[PET-OMAD-S (machine-learned potential)] Al3PN2 (space group I-4m2, No. 119): polycrystalline shear modulus in the Voigt-Reuss-Hill approximation = 68.17 GPa, polycrystalline Young's modulus (Hill) = 176.6 GPa, elastic stiffness c11 = 228.6 GPa, elastic stiffness c12 = 83.26 GPa, elastic stiffness c13 = 119.2 GPa, elastic stiffness c33 = 193.3 GPa
[PBEsol] B2AsSb (space group P-4m2, No. 115), (001) plane strained biaxially by +3.6%: polycrystalline shear modulus in the Voigt-Reuss-Hill approximation = 93.75 GPa, polycrystalline Young's modulus (Hill) = 212.1 GPa, elastic stiffness c11 = 214.4 GPa, elastic stiffness c12 = 13.56 GPa, elastic stiffness c13 = 55.60 GPa
[PBEsol] ScAgO2 (space group P63/mmc, No. 194): polycrystalline shear modulus in the Voigt-Reuss-Hill approximation = 40.07 GPa, polycrystalline Young's modulus (Hill) = 109.5 GPa, elastic stiffness c11 = 210.7 GPa, elastic stiffness c12 = 69.27 GPa, elastic stiffness c13 = 91.00 GPa
[PET-MAD-S 1.6 (machine-learned potential)] Ti2NbTaN4 (space group Cmmm, No. 65): polycrystalline shear modulus in the Voigt-Reuss-Hill approximation = 118.7 GPa, polycrystalline Young's modulus (Hill) = 309.9 GPa, νH = 0.305, longitudinal sound velocity vl (polycrystalline) = 6.976 km s⁻¹, vt (polycrystal) = 3.694 km s⁻¹, elastic-constant Debye temperature TD = 567.7 K